Calculated properties

formula & system & functional & remark & energy relative to the bulk cubic (fluorite, Fm-3m) phase and free H2O at 0 K [meV per cation] \\
\hline
free-standing fluorite (Fm-3m) CeO$_2$(100) slab with 6 cation layers & with 1 H2O taken up on each face per 29 Å² cell & one-shot HSE06 on r2SCAN+rVV10 orbitals and geometries & not checked against measurements & 225.3 \\